Computed values

crystal, symmetry, functional, result
Li3Ru, "P6_3/mmc, #194", DFT-LDA, density of states within about 0.2 eV of the Fermi level 0.917 states/eV per atom; largest spin moment on one atom 0.000 μB
RbKAuAs, P21/m, WC, calculated band gap 0.91 eV
Pd2CuGa, "P4/mmm, #123", DFT (PBEsol), lowest optical phonon at the zone centre (negative if imaginary) 116.3 cm⁻¹
ordered Mg0.5Zn0.5Se, "I-42d, #122", DFT (r2SCAN), density 4.206 g/cm³; mean distance to the nearest neighbour 2.489 Å; lattice constant a 5.816 Å; lattice constant c 11.56 Å; shortest distance from Zn to another atom 2.464 Å